First-principles data

MACE-MPA-0 (machine-learned potential) gives Y₂Pt₂Sn in P4/mbm a c44 of 48.21 GPa, a Voigt-Reuss-Hill Poisson ratio ν_VRH of 0.332, an aggregate compressional wave velocity VP of 3.785 km s⁻¹, a polycrystalline transverse sound velocity of 1.900 km s⁻¹ and a Debye temperature (elastic) of 225.0 K.
PET-MAD-S 1.6 (machine-learned potential) predicts that Cu₈Sb in I4/mmm has a c44 of 59.07 GPa, a Voigt-Reuss-Hill Poisson ratio ν_VRH of 0.343, an aggregate compressional wave velocity VP of 4.359 km s⁻¹, a polycrystalline transverse sound velocity of 2.130 km s⁻¹ and a Debye temperature (elastic) of 304.8 K.
EAM (force field) predicts that Pd₆Al in R3̄ has a c44 of 38.24 GPa, a highest phonon frequency at q = 0 for the cell used in the calculation of 275.6 1/cm, a Voigt-Reuss-Hill Poisson ratio ν_VRH of 0.377, an aggregate compressional wave velocity VP of 4.607 km s⁻¹, a polycrystalline transverse sound velocity of 2.047 km s⁻¹ and a Debye temperature (elastic) of 279.1 K.
PET-MAD-S 1.6 (machine-learned potential) gives Ti2CSb in P63/mmc a c44 of 72.18 GPa, a Voigt-Reuss-Hill Poisson ratio ν_VRH of 0.252, an aggregate compressional wave velocity VP of 5.894 km s⁻¹, a polycrystalline transverse sound velocity of 3.395 km s⁻¹ and a Debye temperature (elastic) of 455.7 K.
GGA-PBEsol gives Rb₃RhF₆ in P3̄m1 a c44 of 5.94 GPa, a highest phonon frequency at q = 0 for the cell used in the calculation of 513.9 1/cm, a Voigt-Reuss-Hill Poisson ratio ν_VRH of 0.237, an aggregate compressional wave velocity VP of 2.594 km s⁻¹, a polycrystalline transverse sound velocity of 1.523 km s⁻¹ and a Debye temperature (elastic) of 179.4 K.
HSE12 predicts that Sr4As2Te in Fd-3m has a c44 of 11.93 GPa and a Voigt-Reuss-Hill Poisson ratio ν_VRH of 0.379.
SevenNet-l3i5 (machine-learned potential) predicts that Hf₄C₂AsTe in P6̄m2 has a c44 of 66.16 GPa, a Voigt-Reuss-Hill Poisson ratio ν_VRH of 0.329, an aggregate compressional wave velocity VP of 4.664 km s⁻¹, a polycrystalline transverse sound velocity of 2.353 km s⁻¹ and a Debye temperature (elastic) of 306.4 K.
SevenNet-0 (machine-learned potential) gives In₃Ga₅N₄As₄ in P3m1 a c44 of 14.26 GPa and a Voigt-Reuss-Hill Poisson ratio ν_VRH of 0.420.
PET-OMat-S (machine-learned potential) predicts that La₂BiS in R3̄m has a c44 of 47.61 GPa, a Voigt-Reuss-Hill Poisson ratio ν_VRH of 0.278, an aggregate compressional wave velocity VP of 3.816 km s⁻¹, a polycrystalline transverse sound velocity of 2.117 km s⁻¹ and a Debye temperature (elastic) of 223.9 K.
GGA-PBEsol predicts that CsKCd₂Sb₂ in P3̄m1 has a c44 of 10.78 GPa, a Voigt-Reuss-Hill Poisson ratio ν_VRH of 0.230, an aggregate compressional wave velocity VP of 2.992 km s⁻¹, a polycrystalline transverse sound velocity of 1.772 km s⁻¹ and a Debye temperature (elastic) of 176.5 K.
SevenNet-l3i5 (machine-learned potential) gives Be2Zn3SSe4 in I-4m2 a c44 of 41.10 GPa, a Voigt-Reuss-Hill Poisson ratio ν_VRH of 0.303, an aggregate compressional wave velocity VP of 4.961 km s⁻¹, a polycrystalline transverse sound velocity of 2.636 km s⁻¹ and a Debye temperature (elastic) of 320.8 K.
PET-OMAD-S (machine-learned potential) gives TiCu3Al2 in P63/mmc a c44 of 39.66 GPa, a Voigt-Reuss-Hill Poisson ratio ν_VRH of 0.322, an aggregate compressional wave velocity VP of 5.621 km s⁻¹, a polycrystalline transverse sound velocity of 2.879 km s⁻¹ and a Debye temperature (elastic) of 404.9 K.
r2SCAN meta-GGA gives Ni₈P in I4/mmm (remark: doubtful) a c44 of 120.0 GPa, a Voigt-Reuss-Hill Poisson ratio ν_VRH of 0.328, an aggregate compressional wave velocity VP of 6.120 km s⁻¹, a polycrystalline transverse sound velocity of 3.096 km s⁻¹ and a Debye temperature (elastic) of 473.2 K.
PET-OMat-S (machine-learned potential) predicts that LaScP in I4/mmm has a c44 of 26.61 GPa and a Voigt-Reuss-Hill Poisson ratio ν_VRH of 0.287.
MACE-MPA-0 (machine-learned potential) predicts that Co₃Cu in P3m1 has a c44 of 64.73 GPa and a Voigt-Reuss-Hill Poisson ratio ν_VRH of 0.306.
PET-OMAD-S (machine-learned potential) gives Pd₃Tl₂S₂ in R3̄m a c44 of 23.86 GPa, a Voigt-Reuss-Hill Poisson ratio ν_VRH of 0.348, an aggregate compressional wave velocity VP of 3.099 km s⁻¹, a polycrystalline transverse sound velocity of 1.496 km s⁻¹ and a Debye temperature (elastic) of 186.4 K.
GGA-PBEsol gives MgHgI₂ in R3̄m a c44 of -0.68 GPa.
PET-OMAD-S (machine-learned potential) predicts that MgHg₂Zn₂Te₅ in R3m has a c44 of 11.81 GPa, a Voigt-Reuss-Hill Poisson ratio ν_VRH of 0.349, an aggregate compressional wave velocity VP of 3.086 km s⁻¹, a polycrystalline transverse sound velocity of 1.486 km s⁻¹ and a Debye temperature (elastic) of 157.2 K.
PET-MAD-S 1.6 (machine-learned potential) gives RbK₂I₃ in P3̄m1 a c44 of 10.40 GPa, a Voigt-Reuss-Hill Poisson ratio ν_VRH of 0.250, an aggregate compressional wave velocity VP of 2.494 km s⁻¹, a polycrystalline transverse sound velocity of 1.439 km s⁻¹ and a Debye temperature (elastic) of 132.5 K.
PET-OMat-S (machine-learned potential) gives InGaWO₆ in P4̄2₁m a c44 of 74.97 GPa, a Voigt-Reuss-Hill Poisson ratio ν_VRH of 0.298, an aggregate compressional wave velocity VP of 6.309 km s⁻¹, a polycrystalline transverse sound velocity of 3.381 km s⁻¹ and a Debye temperature (elastic) of 493.0 K.
PET-OMAD-S (machine-learned potential) gives Ag₂HgGeTe₄ in I4̄ a c44 of 18.19 GPa, a Voigt-Reuss-Hill Poisson ratio ν_VRH of 0.361, an aggregate compressional wave velocity VP of 3.057 km s⁻¹, a polycrystalline transverse sound velocity of 1.425 km s⁻¹ and a Debye temperature (elastic) of 151.3 K.
SevenNet-0 (machine-learned potential) gives CsRbBrI in P4/mmm a c44 of 0.66 GPa and a Voigt-Reuss-Hill Poisson ratio ν_VRH of 0.387.
SevenNet-l3i5 (machine-learned potential) gives Cr₈N in P4₂/mnm a c44 of 72.26 GPa, a Voigt-Reuss-Hill Poisson ratio ν_VRH of 0.365, an aggregate compressional wave velocity VP of 6.443 km s⁻¹, a polycrystalline transverse sound velocity of 2.971 km s⁻¹ and a Debye temperature (elastic) of 442.7 K.
EAM (force field) gives Pt₄PdNi₅ in P4/mmm a c44 of 86.42 GPa, a Voigt-Reuss-Hill Poisson ratio ν_VRH of 0.372, an aggregate compressional wave velocity VP of 4.227 km s⁻¹, a polycrystalline transverse sound velocity of 1.910 km s⁻¹ and a Debye temperature (elastic) of 275.0 K.